Calculations on the (010) surface of Li2PtO3 (C2/m) (4.5 Å film) with HSE06 hybrid DFT (remark: doubtful: the run may have ended in a false, metastable or unconverged electronic or spin state) yield a workfunction of 5.05 eV.